Simulation summary

1. VSnS2Se2 (space group P3m1), (0001)-plane biaxial strain: +1.6%: rev-vdW-DF2 net moment 0.17 μB/atom
2. Pt3CoNi8 (space group Pmmm), in the Fe3CoNi8 lattice: DFT (PBEsol) net moment 0.61 μB/atom
3. Ni7Ru (space group Im-3m): DFT-LDA net moment 0.00 μB/atom
4. FeTaSe4 (space group Cmmm): r²SCAN+rVV10 (remark: not the ground state) net moment 0.58 μB/atom
5. CuAuO2 (space group R-3m), at a pressure of 4 GPa: r2SCAN meta-GGA net moment 0.41 μB/atom
6. Ba2ZrVO6 (space group P4/mmm): rSCAN net moment 0.10 μB/atom
7. HfNbV2O8 (space group P2): HSE03 net moment 0.25 μB/atom
8. HfCrN (space group Cmmm): r2SCAN meta-GGA net moment 0.57 μB/atom
9. hexagonal Gd2O3 (space group P-3m1), (0001)-plane biaxial strain: +0.5%: DFT (PBEsol) net moment 2.80 μB/atom
10. Ca4Ni3C5 (space group C2/m): DFT (PBE) net moment 0.00 μB/atom
11. stranskiite (CuZn2As2O8), (010)-plane biaxial strain: +2.25%: r2SCAN meta-GGA net moment 0.08 μB/atom
12. Mn2AsCl (space group P4mm), (001)-plane biaxial strain: +2.4%: HSEsol net moment 0.00 μB/atom
13. Co3SeSn2Te (space group R3m), (10-10)-plane biaxial strain: -4.5%: DFT (PBEsol) net moment 0.07 μB/atom
14. HfMo2TiO8 (space group P2/m), +0.5% uniaxial strain along [001]: DFT (PBEsol) net moment 0.33 μB/atom
15. NaLiMn3O6 (space group C2): HSEsol net moment 0.45 μB/atom
16. FeGeSi (space group Cmmm): DFT (PBEsol) net moment 0.33 μB/atom
17. Fe2RuNi (space group P2/m), in the Fe2CoNi lattice: DFT (PBE) net moment 0.89 μB/atom
18. CoCu (space group P-6m2): vdW-DF net moment 0.78 μB/atom
19. FePtPdNi (space group Pmmm), +2% [010] uniaxial strain: r2SCAN meta-GGA net moment 1.26 μB/atom
20. Mn2NiAuPb2 (space group R3m): revPBE net moment 1.33 μB/atom
21. NaMnP (space group P4/nmm), (100)-plane biaxial strain: -1.5%: DFT (PBEsol) net moment 0.42 μB/atom
22. CdCrO2 (space group P2_1/m): HSE06 hybrid DFT net moment 1.00 μB/atom
23. Li2FeC2O6 (space group P2_1/c): PBE+U net moment 0.00 μB/atom
24. CoAuCuIn (space group F-43m), (110)-plane biaxial strain: -2.4%: DFT-LDA (remark: doubtful) net moment 0.07 μB/atom